SrPtIn₂ intermetallic (Cmcm), (010)-oriented surface, top layer Sr, then 2 In | DFT (r2SCAN) | surface energy per unit area: 0.7 J m-2
Sc2Nb3Ge4 (Pnma), (010) surface, ending in Ge over Sc | DFT (r2SCAN) | surface energy per unit area: 1.6 J m-2
indium telluride In₂Te₃ (Imm2), (130)-oriented surface, top layer In, then Te | r²SCAN+rVV10 | surface energy per unit area: 0.4 J m-2
CuB₂F₈ (C2/m), (010)-oriented surface, top layer 2 F, then CuB₂F₄ | r²SCAN+rVV10 | surface energy per unit area: 0.1 J m-2
V₂Ru intermetallic (I4/mmm), (001)-oriented surface, top layer half a layer of Ru, then V | DFT (r2SCAN) | surface energy per unit area: 3.2 J m-2
Bi2TiO5 (Pnma), (001) surface, ending in Bi over O and O | DFT (r2SCAN) | surface energy per unit area: 0.4 J m-2
Ca2TaN3 (Cmc21), (100) surface, ending in Ca over N | DFT (r2SCAN) | surface energy per unit area: 0.9 J m-2
BaSiF₆ (R-3m), (11-20)-oriented surface, top layer 2 F, then BaSiF₂ | DFT (r2SCAN) | surface energy per unit area: 0.3 J m-2
Sc₄GeS₂ (Cmcm), (001)-oriented surface, top layer half a layer of ScGe, then Sc | DFT (r2SCAN) | surface energy per unit area: 1.3 J m-2
FeK₂P₂O₇ (P-42₁m), (100)-oriented surface, top layer O, then K | r²SCAN+U | surface energy per unit area: 0.7 J m-2
La₄CaSi₃O₁₃ (P6₃), (10-10)-oriented surface, top layer O, then O and SiO | DFT (r2SCAN) | surface energy per unit area: 1.6 J m-2
titanium niobium oxide Ti₃NbO₈ (P2/m), (10-2)-oriented surface, top layer O, then O and Ti₃NbO₄ | r²SCAN+U | surface energy per unit area: 0.7 J m-2
Mg2CoRh5B2 (P4/mbm), (110) surface, ending in half a plane of Co over MgRh2 | DFT (r2SCAN) | surface energy per unit area: 2.1 J m-2
CsUVO6 (P21/c), (021) surface, ending in half a plane of O over Cs | DFT (r2SCAN) | surface energy per unit area: 0.6 J m-2
SrMg₅Ga₂ intermetallic (Immm), (100)-oriented surface, top layer SrMg₅Ga₂, then SrMg₅Ga₂ | DFT (r2SCAN) | surface energy per unit area: 0.9 J m-2
Pt5Se4 (P21/c), (001) surface, ending in Pt over 2 Se | DFT (r2SCAN) | surface energy per unit area: 0.5 J m-2